Calculated properties

With HSE06, we obtain for an In3SbS6(010) slab (P21/m) (5.8 Å thin film) (remark: doubtful: it includes the strain energy of another functional's geometry) a specific surface energy of 0.6 J m⁻².

Calculations on a KGeNO(100) slab (Pca21) (5.7 Å thin film) with PET-OMat-S (machine-learned potential) yield a specific surface energy of 0.7 J m⁻².

With BEEF-vdW, we obtain for a Mo3N2(10-11) slab (R-3c) (6.2 Å thin film) (remark: doubtful: it includes the strain energy of another functional's geometry) a specific surface energy of 2.0 J m⁻².

Calculations on Hg replacing Al (HgAl) in AgZn2AlS4 (I-42m) (1 out of 4) with r²SCAN-L (remark: doubtful) yield a total spin moment per cell of 0.333 Bohr magnetons and a largest local magnetic moment (spin contribution) of 0.042 Bohr magnetons.

With r²SCAN+rVV10, we obtain for KInS (Cmcm) an enthalpy of formation of -1.0 eV atom⁻¹.

Calculations on the (010) surface of NiTi (Pnma) (6.1 Å film) with r²SCAN+rVV10 yield a calculated band gap E_g of 0.0 eV. When bulk NiTi (austenite, Pm-3m) is measured, the band gap is 0 eV (metallic, no gap).

With SCAN+rVV10, we obtain for fergusonite LuNbO4 (C2/c) a calculated band gap E_g of 4.1 eV.

Calculations on Sb replacing Hf (SbHf) (next to 6 Se) in a sheet of Hf3Zr2S4Se6 (1 out of 6) with r2SCAN (remark: doubtful) yield a total spin moment per cell of 0.333 Bohr magnetons and a largest local magnetic moment (spin contribution) of 0.042 Bohr magnetons.

With SOGGA, we obtain for Mg2Ag3PdAl4 (P1) a density of states N(E) averaged over approximately E_F ± 0.4 eV of 0.286 states/eV per atom and an enthalpy of mixing ΔH_mix from the C2/m end members MgAg2Al2 and MgPd2Al2 of -9.004 meV per atom.

With LDA, we obtain for Sr2CaP2O8 (R-3m) a CBM effective mass of 0.54 mₑ.

Calculations on a VPd3Cu2(110) slab (P4/mmm) (11.6 Å thin film) with LDA yield an electron work function of 4.9 eV.

With PET-OMat-S (machine-learned potential), we obtain for a CrMoCN(11-20) slab (P3m1) (8.3 Å thin film) a specific surface energy of 2.1 J m⁻².